Simulation summary

In7AlAs8 (Pmm2) was studied in DFT-PBEsol, where its volume equals 27.5 Å³ per atom. Within RPBE, MgZnO2 (P3m1) (+1.6% biaxial strain in the (0001) plane) is found to have a volume of 12.9 Å³ per atom.